Computed values

Q: What does rev-vdW-DF2//r²SCAN+rVV10 give for the reaction Al* + F* + H(Me2amd)(g) → Al(Me2amd)* + HF(g) (Me2amd = N,N'-dimethylacetamidinate) at a top Al atom (originally bonded to 5 F) on a-AlF3 (in-plane supercell area: 1.39 nm2) (remark: not checked against measurements; one site of one small amorphous model)?
A: The reaction energy of the ligand's uptake is 0.01 eV.

Q: What does harmonic transition-state theory on optB88-vdW//rev-vdW-DF2 give for *CH3CO → *CH2CO + *H over Ru(0001) (remark: the same calculation in rev-vdW-DF2 missed its lab check on barriers)?
A: The log10 of the forward rate constant in s⁻¹ (200 °C) is 7.3, the log10 of the forward rate constant in s⁻¹ (300 °C) is 8.1, the log10 of the forward rate constant in s⁻¹ (400 °C) is 8.6 and the log10 of the backward rate constant in s⁻¹ (300 °C, per site at unit coverages) is 7.3.

Q: What does dielectric-dependent r²SCAN hybrid on r²SCAN geometries give for the interstitial Frank partial in AlAs in F-43m (1/3⟨111⟩ partial dislocation, line along ⟨110⟩, fault in the (111) plane, core configuration of lowest energy found, periodic dipoles with 19 Å between cores) (remark: not checked against measurements; the cell has little or no gap, so it may not be converged; a split core, whose energy depends on the cell)?
A: The line energy (core, elastic and stacking fault parts, mean of the Al and As cores) is 1.073 eV/Å.

Q: What does ωB97M-V//ωB97X-D3(BJ) give for the gas-phase dissociation Hf(MeCp)(NMe2)2⁺ → Hf(NMe2)2 + MeCp⁺ (remark: not checked against measurements; a ground state's spin is unsure)?
A: The dissociation energy at 0 K is 6.97 eV.

Q: What does PBEsol on r²SCAN geometries give for solute Si atoms in NTi in Fm-3m (chemical potentials bounded by the elemental phases or spontaneous vacancy formation, competing compounds not considered) (remark: the same calculation in r2SCAN missed its lab check)?
A: The equilibrium activation energy of diffusion by Ti vacancies, from its most stable site (Ti-rich) is 6.04 eV, the equilibrium activation energy of diffusion by N vacancies, from its most stable site (Ti-rich) is 4.09 eV, the equilibrium activation energy of diffusion by Ti vacancies, from its most stable site (N-rich) is 3.50 eV and the equilibrium activation energy of diffusion by N vacancies, from its most stable site (N-rich) is 11.71 eV.

Q: What does HSE06 give for Bi at a substitutional site (Bi_Si) in Si-I (lowest-energy configuration for each charge state)?
A: The transition level above the valence band top at a hydrostatic volume change of -1.5% (+1/0) is 1.100 eV and the transition level above the valence band top at a hydrostatic volume change of +1.5% (+1/0) is 1.138 eV.

Q: What does LDA on r²SCAN+rVV10 geometries give for a polar o-phase (Pca21) HfO2 (001) film with 6 layers of metal ions and vacuum on both sides (polar direction [001], HF taken up on top and bottom (2 each per 26 Å² cell), faces identified by the polarization of the freshly cut slab) (remark: not checked against measurements; the film left that phase as it relaxed, and what it became depends on the search)?
A: The excess energy per surface area (mean of both faces, relative to the crystal and free HF at 0 K) is -1.280 J/m² and the energy relative to the bulk monoclinic (P21/c) phase and free HF at 0 K is -300.4 meV per cation.

Task: estimate the r2SCAN result for a Zn atom (bonded to 4 O; 3.66 Å from the defect) at an O vacancy holding one H (charge +1; as H on metal; the missing O was bonded to 2 In and 1 Zn; nearest metals In at 1.9 Å, In at 2.0 Å, In at 3.2 Å, Zn at 3.4 Å and In at 3.4 Å) in amorphous InGaZnO4 of low density (5.53 g/cm³) (remark: such values missed their lab check; a learned potential made the glass; includes a lasting rearrangement of the glass; the sign means little, as η is near 1).
Answer: quadrupole coupling C_Q of ⁶⁷Zn -10.6 MHz and field-gradient asymmetry η 0.96

Task: estimate the PBEsol (partly with r²SCAN force constants) + T-matrix and Boltzmann transport result for Al on Mg's site in MgO in Fm-3m (charge +1, no free-carrier scattering, 1e20 defects/cm³) (remark: the same calculation in r2SCAN missed its lab check on dopants that give free carriers; the defect's scattering is probably a little low).
Answer: mean phonon-defect scattering rate (2 THz) 0.069 ns⁻¹, mean phonon-defect scattering rate (3 THz) 0.34 ns⁻¹, mean phonon-defect scattering rate (4 THz) 1.2 ns⁻¹, mean phonon-defect scattering rate (6 THz) 17 ns⁻¹, mean phonon-defect scattering rate (8 THz) 62 ns⁻¹ and mean phonon-defect scattering rate (12 THz) 70 ns⁻¹

Q: What does transition-state theory on r²SCAN+rVV10 (no better than guessing on published processes) give for the initial uptake of bis(2,4-dimethylpentadienyl)ruthenium after the inhibitor (dimethylamino)trimethylsilane (100 Pa; a layer with a one-molecule gap in each cell wherever it stays) on bare Ru(0001) surface relative to amorphous SiO2 with 4.1 OH nm⁻² (precursor partial pressure 10 Pa) (remark: this method missed its lab check on sticking probabilities; first steps on ideal surfaces, not a film's selectivity; one patch of a glass that a learned potential made; the slab has a lower form; this approach missed its lab check on selectivity; uptake on Ru(0001) may be too high; uptake on SiO2 may be too high)?
A: The log10 of the uptake rate on Ru(0001) over that on SiO2 (150 °C) is 13.5 and the log10 of the uptake rate on Ru(0001) over that on SiO2 (250 °C) is 11.9.

Q: What does ωB97M-V//ωB97X-D3(BJ) give for the gas-phase dissociation OsF6⁺ → OsF5⁺ + F (remark: not checked against measurements)?
A: The dissociation energy at 0 K is 2.04 eV.

Q: What does ωB97M-V/SMD//B3LYP-D4 with 12 explicit outer waters give for aqueous [TaOF3(OH)2]²⁻ (octahedral, singlet)?
A: The total intrinsic atomic orbital charge on the outer waters is -0.42 e.

Q: What does r²SCAN + dilute-defect thermodynamics give for Si2Ti in Cmcm (off-stoichiometric, +0.2 at.% Si) (remark: this method missed its lab check on diffusion in compounds; a lower path may exist)?
A: The effective activation energy at 300 °C of diffusion by the Ti vacancy, formation plus migration (along a) is 4.23 eV, the effective activation energy at 300 °C of diffusion by the divacancy, formation plus migration (along a) is 3.73 eV and the effective activation energy at 300 °C of diffusion by the Ti interstitial, formation plus migration (along a) is 8.11 eV.

Q: What does r²SCAN on r²SCAN+rVV10 geometries give for an O atom (bonded to C, and to Al of the surface; one of 2 alike) of intact adsorbed Cr(CO)6 on clean NiAl(110) slab (at a coverage of 1.08/nm²) (remark: at best metastable, as a reacted form is lower)?
A: The Bader charge of O (ground state) is -1.31 e, the Bader charge of O (with the core hole, counting its charge) is -0.84 e and the adsorbate's gain of Bader electrons with the core hole (which overstates the charge transfer) is 0.90.

Task: estimate the PBEsol ΔSCF on HSE06 geometries result for a Si atom (bonded to 1 H at 1.48 Å, 1 O at 1.75 Å and 2 Si at 2.29 to 2.33 Å; bonded to the added H; 1.8 Å into the Si from the interface) at a regular Si-Si bond with added H (charge +1; 1.1 Å into the Si from the interface) in a stack of SiO2/Si(001) (model 3) (remark: atoms' shifts narrowly missed their lab check; one small model of the interface; the named bond stays whole, and another breaks; the frozen core made Si's shifts 12% too large in test molecules).
Answer: core-level Si 2p binding-energy shift (relative to the mean line inside the Si without the defect) 1.14 eV, initial-state part of the Si 2p shift (relative to the mean line inside the Si without the defect) 0.73 eV and final-state (screening) part of the Si 2p shift (relative to the mean line inside the Si without the defect) 0.41 eV

Q: What does PBEsol on rescaled r²SCAN geometries (VASP) give for Te on Ge's site at the I3 (T2) stacking fault on (0001) in Ge in P63/mmc (charge 0, relative to its site in the bulk) (remark: not checked against measurements; the charge may not stay on the guest; a lower structure may be missing)?
A: The site energy (1.2 Å from the fault's middle, in hexagonal stacking) is 0.084 eV and the site energy (2.1 Å from the fault's middle, in cubic stacking) is 0.064 eV.

Q: What does B2GP-PLYP-D3(BJ)//ωB97X-D3(BJ) give for gaseous GaH2Et (name: ethyldihydridogallium) (remark: not checked against measurements)?
A: The adiabatic ionization energy is 8.72 eV, the adiabatic electron affinity is 0.08 eV and the anion vertical detachment energy is 0.74 eV.

Q: What does optB88-vdW//rev-vdW-DF2 give for Co(CO)(ads) on (Co,Si)-terminated CoSi(100) with SiCl(ads) already present at 8.5 nm⁻² (periodic surface cell of 1.17 square nanometres) (remark: the same calculation in rev-vdW-DF2 missed its lab check on clean surfaces; the layer rearranges into a higher form than its reference, and a lower one may exist; the search may have missed a lower arrangement of the layer)?
A: The formation energy (against Co(s), CH4(g), H2O(g) and H2(g)) is 0.75 eV and the change in adsorption energy from the clean surface (positive if weaker) is -0.86 eV.

Task: estimate the DD-PBE0 on HSE06 geometries result for the Al–vacancy complex (Al_Hf–v_O) in ordered Hf0.5Zr0.5O2 in Pc (polar orthorhombic phase, Hf and Zr in alternate (001) planes, charge +2, spin 1/2, on the O site with 2 Hf and 2 Zr at a mean 2.19 Å, about C1 symmetry, nucleus: Hf with 7 O at 2.04 to 2.50 Å, 2.5 Å from the atom with the most spin).
Answer: net spin on the atom (in its Voronoi cell) -0.005 electrons

Task: estimate the ωB97X-D3(BJ) result for gaseous Ir(chd)⁺ (singlet, cation of: (1,3-cyclohexadiene)iridium).
Answer: zero-point energy 3.451 eV

Task: estimate the ωB97M-V//ωB97X-D3(BJ) result for gaseous MoCl(NH2) (name: amidochloromolybdenum).
Answer: ground-state spin multiplicity 5

Task: estimate the HSE06-D3(BJ)//r²SCAN+rVV10 result for the reaction [C4H7O2]* + Ru(tmm)(CO)3 → [C4H7O2]Ru(tmm)(CO)2* + CO (Ru(tmm)(CO)3 = tricarbonyl(trimethylenemethane)ruthenium) at a full inhibitor layer of butanoic acid (bound by nPrCOOH + OH* → C4H7O2* + H2O; 0.7 per nm²) on methylated a-SiO2 representing SiOCH, with surface densities of 2.8 nm⁻² for Si-CH3 and 1.4 nm⁻² for OH (1.45 nm² periodic slab model) (remark: not checked against measurements; one patch of a glass that a learned potential made; the slab may have a lower form).
Answer: reaction energy (from the separated reactants to the adsorbed products) 0.80 eV and reaction energy (from the separated reactants to the separated products) 1.01 eV

Q: What does rev-vdW-DF2 give for *CHC(CF3)O → *CC(CF3)O + *H over Rh(111) (remark: not checked against measurements)?
A: The reaction energy (each species adsorbed separately) is -0.05 eV.

Task: estimate the ωB97X-D3(BJ) result for gaseous Rh(C5Me5)(C2H4)⁺ (doublet, cation of: (ethylene)(pentamethylcyclopentadienyl)rhodium).
Answer: shortest Rh-C distance (center to ligand) 2.130 Å, longest Rh-C distance (center to ligand) 2.229 Å and C2H4-Rh-C5Me5 angle 138 degrees

Q: What does HSE06 give for interstitial O in alpha-Al2O3 in R-3c (charge +2, spin 1, about C1 symmetry, nucleus: O with 4 Al at 1.87 to 2.03 Å, 2.29 Å from the atom with the most spin) (remark: a lower, rearranged state exists; the ground state is unsure)?
A: The net p spin on the atom (in its PAW sphere) is 0.067 electrons.

Q: What does ωB97X-D3(BJ) give for gaseous TaCl5(PMe3) (name: pentachloro(trimethylphosphine)tantalum)?
A: The zero-point energy is 3.347 eV.

Q: What does ωB97X-D3(BJ) give for the gas-phase oxidative addition Rh(hfac)(CO) + SiH4 → RhH(SiH3)(hfac)(CO) (hfac: hexafluoroacetylacetonate)?
A: The Si-H distance (broken bond, in the product) is 1.98 Å, the Si-H Mayer bond order (broken bond, in the product) is 0.24, the Rh-Si distance (new bond in the product) is 2.30 Å, the Rh-Si Mayer bond order (new bond in the product) is 0.93, the Rh-H distance (new bond in the product) is 1.56 Å and the Rh-H Mayer bond order (new bond in the product) is 0.73.

Q: What does PBE0-D3(BJ)//ωB97X-D3(BJ) give for the gas-phase protolysis Ir(C2H4)2Cp + CH3OH → Ir(C2H4)2(CH3O) + CpH (remark: the same calculation in ωB97M-V missed its lab check on transition metals' reaction enthalpies)?
A: The reaction enthalpy at 298 K is 194.7 kJ/mol.

Q: What does PBEsol give for beryllium-doped ZrO2, monoclinic P21/c polymorph, 3.12% cation-site substitution, 1.56% of O sites vacant as compensation (unstressed, disorder represented by a single Zr31BeO63 quasirandom cell) (remark: not checked against measurements)?
A: The energy relative to the polar Pca21 phase is -59.9 meV per formula unit.

Q: What does RPBE give for V_O near the interface of m-HfO2 (001) over amorphous SiO2 (6.0 Å into the amorphous SiO2 from interface 1, total charge 0, reaction: Si-Si + H2O → Si-OH + H-Si) (remark: one path at one site in one model; may include a change elsewhere in the stack; not checked against measurements)?
A: The forward barrier is 1.77 eV, the reverse barrier is 2.28 eV and the reaction energy (final less initial state) is -0.51 eV.

Q: What does RPBE//rev-vdW-DF2 give for Al(N(CH3)2)2Br/Al3Ti(110) (Al-terminated) (remark: the same calculation in rev-vdW-DF2 missed its lab check)?
A: The adsorption energy (negative if bound) is -1.32 eV and the formation energy (against Al(s), HBr(g), CH4(g), NH3(g) and H2(g)) is 1.88 eV.

Task: estimate the PBEsol + transition-state theory with r²SCAN vibrations result for a missing Al atom (v_Al) in Al4Ca in I4/mmm (remark: the same calculation in r2SCAN missed its lab check on diffusion in compounds).
Answer: log10 of the defect's own diffusion coefficient in cm²/s at 300 °C (along c) -3.5